We ran r2SCAN meta-GGA on a (111)-oriented surface of niobium molybdenum nitride (NbMoN2) (Pmmn, no. 59) and found that its electron work function is 4.0 eV.

We ran r2SCAN meta-GGA on the (107) surface of Ta3Si4 (I4/mmm) and found that its electron work function is 4.6 eV.

When the (103) intermetallic ScNiCu surface (Imma, no. 74) (without spin polarization) is calculated with r2SCAN meta-GGA, the electron work function is 3.8 eV.

We ran r2SCAN meta-GGA on the (111) intermetallic CaSn3 surface (Pm-3m, no. 221) and found that its electron work function is 3.6 eV.

When the (010) intermetallic YNiGa4 surface (Cmcm, no. 63) (without spin polarization) is calculated with r2SCAN meta-GGA, the electron work function is 4.3 eV.

We ran DFT (PBEsol) on the (100) intermetallic YPd2Sn surface (Fm-3m, no. 225) and found that its electron work function is 4.1 eV.

When the (11-20) surface of Zr5CuSb3 (P63/mcm) is calculated with r2SCAN meta-GGA, the electron work function is 4.0 eV.

We ran r2SCAN meta-GGA on the (10-10) intermetallic Sc3Mg3Pt2 surface (P-62m, no. 189) and found that its electron work function is 3.2 eV.

When the (100) surface of Nb3Al3C (Fd-3m) is calculated with r2SCAN meta-GGA, the electron work function is 3.3 eV.

When the (111) intermetallic Ta2ZnGa2Al3 surface (P-4m2, no. 115) is calculated with r2SCAN meta-GGA, the electron work function is 4.4 eV.

When a (201)-oriented surface of iridium silicide (Ir3Si2) (Pnma, no. 62) is calculated with r2SCAN meta-GGA, the electron work function is 5.2 eV.

When the (102) surface of Pd5HgSb (P4/mmm) is calculated with r2SCAN meta-GGA, the electron work function is 4.6 eV.

When a (11-20)-oriented surface of titanium ruthenium silicide (Ti3Ru4Si) (R-3m, no. 166) is calculated with r2SCAN meta-GGA, the electron work function is 4.5 eV.

When the (10-12) Sc3GeN2 surface (P6_3/mmc, no. 194) is calculated with r2SCAN meta-GGA, the electron work function is 3.1 eV.

We ran r2SCAN+rVV10 on the (10-14) surface of L11 PdAg (R-3m) and found that its electron work function is 4.8 eV.

We ran r2SCAN meta-GGA on the (110) intermetallic Li2RhGa surface (F-43m, no. 216) and found that its electron work function is 3.6 eV.

When a (10-14)-oriented surface of gold zinc antimonide (Au8Zn2Sb) (R-3c, no. 167) is calculated with r2SCAN meta-GGA, the electron work function is 4.7 eV.

When the (100) Cr3Si-type V3As surface is calculated with DFT (PBEsol), the electron work function is 4.0 eV.

When a (110)-oriented surface of niobium cobalt boride (NbCo2B4) (Immm, no. 71) (without spin polarization) is calculated with r2SCAN meta-GGA, the electron work function is 4.7 eV.

We ran r2SCAN meta-GGA on a (201)-oriented surface of scandium titanium nitride (Sc2Ti2N3) (C2/m, no. 12) and found that its electron work function is 3.4 eV.

We ran r2SCAN meta-GGA on a (001)-oriented surface of titanium selenide (Ti5Se) (C2/m, no. 12) and found that its electron work function is 3.6 eV.

We ran r2SCAN meta-GGA on the (10-10) surface of CaAcAl (P63/mmc) and found that its electron work function is 2.5 eV.

We ran r2SCAN+rVV10 on the (121) surface of La4AgTe3 (P2/c) and found that its electron work function is 3.0 eV.

We ran r2SCAN meta-GGA on a (110)-oriented surface of scandium platinum silicide (ScPt2Si) (Cmcm, no. 63) and found that its electron work function is 3.1 eV.